Crystal & System & Theory & Remark & ΔE$_v$ relative to wurtzite (anion alignment) [eV] & Lowest unoccupied level relative to that of the wurtzite phase, aligned at the anions [eV] \\
\hline
Sc-doped zinc-blende GaN (8.33% of cations replaced) & stress-free, one quasi-random Ga44Sc4N48 cell & HSE06 on r2SCAN+rVV10 geometries & not checked against measurements & 0.00 & -0.17 \\
Ca+Hf co-substituted rocksalt Al$_{0.75}$Sc$_{0.25}$N (cation-site fractions: 2.08% Ca, 2.08% Hf) & stress-free, one quasi-random Al34Sc12HfCaN48 cell & HSE06 on r2SCAN+rVV10 geometries & not checked against measurements & 1.09 & -0.98 \\
Ca/Ta co-doped zinc-blende GaN (8.33% Ca and 4.17% Ta, as fractions of cation sites) & stress-free, one quasi-random Ga42Ca4Ta2N48 cell & HSE06 on r2SCAN+rVV10 geometries & not checked against measurements & 0.33 & -0.22 \\
layered hexagonal AlN co-doped with 12.5 cat% Ca and 12.5 cat% Hf, held flat & stress-free, one quasi-random Al36Ca6Hf6N48 cell & HSE06 on r2SCAN+rVV10 geometries & not checked against measurements & 0.42 & 0.12 \\
layered hexagonal (held flat) AlN with Zn on 33.3% of the cation sites and Ta on 16.7% of the cation sites & stress-free, one quasi-random Al24Zn16Ta8N48 cell & HSE06 on r2SCAN+rVV10 geometries & not checked against measurements & -0.33 & -0.30 \\
In-doped zinc-blende AlN (8.33% of cations replaced) & stress-free, one quasi-random Al44In4N48 cell & HSE06 on r2SCAN+rVV10 geometries & not checked against measurements & 0.15 & -0.44 \\
Mg/Ti co-doped zinc-blende AlN (25% Mg and 25% Ti, as fractions of cation sites) & stress-free, one quasi-random Al24Mg12Ti12N48 cell & HSE06 on r2SCAN+rVV10 geometries & not checked against measurements & -0.03 & -0.36 \\
zinc blende GaN with Mg on 8.33% of the cation sites and Si on 8.33% of the cation sites & stress-free, one quasi-random Ga40Mg4Si4N48 cell & HSE06 on r2SCAN+rVV10 geometries & not checked against measurements & 0.00 & -0.13 \\
Hf-substituted GaN in the zinc blende structure, 6.25% of cation sites, charge-balanced by empty cation sites (2.08% of cation sites) & stress-free, one quasi-random Ga44Hf3N48 cell & HSE06 on r2SCAN+rVV10 geometries & not checked against measurements & -0.24 & -0.18 \\
zinc blende AlN with In on 8.33% of the cation sites & stress-free, one quasi-random Al44In4N48 cell & HSE06 on r2SCAN+rVV10 geometries & not checked against measurements & 0.01 & -0.48 \\
Sb-doped zinc-blende GaN (25% of cations replaced) & stress-free, one quasi-random Ga36Sb12N48 cell & HSE06 on r2SCAN+rVV10 geometries & not checked against measurements & -0.01 & -0.07 \\
layered hexagonal AlN co-doped with 4.17 cat% Zn and 4.17 cat% Hf, held flat & stress-free, one quasi-random Al44Zn2Hf2N48 cell & HSE06 on r2SCAN+rVV10 geometries & not checked against measurements & 0.88 & 0.20 \\
Cd-doped zinc-blende ZnO (4.17% of cations replaced) & stress-free, one quasi-random Zn46Cd2O48 cell & HSE06 on r2SCAN+rVV10 geometries & not checked against measurements & 0.01 & -0.11 \\
Hf-substituted Al$_{0.75}$Sc$_{0.25}$N in the zinc blende structure, 18.8% of cation sites, charge-balanced by empty cation sites (6.25% of cation sites) & stress-free, one quasi-random Al24Sc12Hf9N48 cell & HSE06 on r2SCAN+rVV10 geometries & not checked against measurements & 0.03 & -0.49 \\
Zn/Hf co-doped zinc-blende AlN (8.33% Zn and 8.33% Hf, as fractions of cation sites) & stress-free, one quasi-random Al40Zn4Hf4N48 cell & HSE06 on r2SCAN+rVV10 geometries & not checked against measurements & 0.26 & -0.37 \\
Zn+Ti co-substituted rocksalt GaN (cation-site fractions: 8.33% Zn, 8.33% Ti) & stress-free, one quasi-random Ga40Zn4Ti4N48 cell & HSE06 on r2SCAN+rVV10 geometries & not checked against measurements & 0.00 & -0.49 \\
Ga$_{0.75}$Sc$_{0.25}$N in the flat-layer P6_3/mmc-type hexagonal structure (planarity imposed), 8.33% of cation sites occupied by Al & stress-free, one quasi-random Ga32Sc12Al4N48 cell & HSE06 on r2SCAN+rVV10 geometries & not checked against measurements & 0.86 & -0.04 \\
Fm3̄m Al$_{0.67}$Sc$_{0.33}$N with oxygen on 6.25% of its anion sites and charge-compensating vacancies on 2.08% of its cation sites & stress-free, one quasi-random Al31Sc16N45O3 cell & HSE06 on r2SCAN+rVV10 geometries & not checked against measurements & 0.82 & -1.02 \\
Ca/Ti co-doped zinc-blende AlN (12.5% Ca and 12.5% Ti, as fractions of cation sites) & stress-free, one quasi-random Al36Ca6Ti6N48 cell & HSE06 on r2SCAN+rVV10 geometries & not checked against measurements & -0.22 & 0.13 \\
rock salt Ga0.75Sc0.25N with Al on 50% of the cation sites & stress-free, one quasi-random Al24Sc12Ga12N48 cell & HSE06 on r2SCAN+rVV10 geometries & not checked against measurements & 0.85 & -0.51 \\
layered hexagonal GaN co-doped with 4.17 cat% Zn and 4.17 cat% Zr, held flat & stress-free, one quasi-random Ga44Zn2Zr2N48 cell & HSE06 on r2SCAN+rVV10 geometries & not checked against measurements & 0.44 & -0.03 \\
AlN in the flat-layer P6_3/mmc-type hexagonal structure (planarity imposed), 8.33% of cation sites occupied by Er & stress-free, one quasi-random Al44Er4N48 cell & HSE06 on r2SCAN+rVV10 geometries & not checked against measurements; 4f levels left out & 1.08 & 0.19 \\
Cr-doped zinc-blende AlN (25% of cations replaced) & stress-free, one quasi-random Al36Cr12N48 cell & HSE06 on r2SCAN+rVV10 geometries & not checked against measurements; an electronic state is unsure & 0.19 & 0.11 \\
cubic (B1) Al$_{0.75}$Sc$_{0.25}$N with 6.25% Ca on the cation sublattice and 2.08% compensating vacancies on the N sublattice & stress-free, one quasi-random Al33Sc12Ca3N47 cell & HSE06 on r2SCAN+rVV10 geometries & not checked against measurements & 0.92 & -0.66 \\
zinc blende Al0.67Sc0.33N with Si on 18.8% of the cation sites and compensating vacancies on 6.25% of the cation sites & stress-free, one quasi-random Al20Sc16Si9N48 cell & HSE06 on r2SCAN+rVV10 geometries & not checked against measurements & 0.04 & -0.39 \\
B-doped zinc-blende Al$_{0.75}$Sc$_{0.25}$N (2.08% of cations replaced) & stress-free, one quasi-random Al35Sc12BN48 cell & HSE06 on r2SCAN+rVV10 geometries & not checked against measurements & -0.02 & -0.74 \\
layered hexagonal (held flat) Al0.83Sc0.17N with compensating vacancies on 4.17% of the cation sites and compensating vacancies on 4.17% of the N sites & stress-free, one quasi-random Al38Sc8N46 cell & HSE06 on r2SCAN+rVV10 geometries & not checked against measurements & -0.11 & 0.22 \\
layered hexagonal polymorph of GaN (kept unbuckled) containing 4.17% magnesium in its cation sublattice and 4.17% oxygen in its anion sublattice & stress-free, one quasi-random Ga46Mg2N46O2 cell & HSE06 on r2SCAN+rVV10 geometries & not checked against measurements & 0.49 & 0.04 \\
AlN in the flat-layer P6_3/mmc-type hexagonal structure (planarity imposed), 41.7% of cation sites occupied by Y & stress-free, one quasi-random Al28Y20N48 cell & HSE06 on r2SCAN+rVV10 geometries & not checked against measurements & 0.80 & -0.41 \\
layered hexagonal polymorph of AlN (kept unbuckled) with scandium on 33.3% of all metal sites (those of one basal plane filled before the adjacent plane is started) & stress-free, Al32Sc16N48 cell & HSE06 on r2SCAN+rVV10 geometries & not checked against measurements & 1.01 & -0.01 \\
zinc blende AlN with Zn on 25% of the cation sites and Zr on 25% of the cation sites & stress-free, one quasi-random Al24Zn12Zr12N48 cell & HSE06 on r2SCAN+rVV10 geometries & not checked against measurements & -0.11 & -0.52 \\
rock salt AlN with In on 41.7% of the cation sites & stress-free, one quasi-random Al28In20N48 cell & HSE06 on r2SCAN+rVV10 geometries & not checked against measurements & 0.59 & 1.00 \\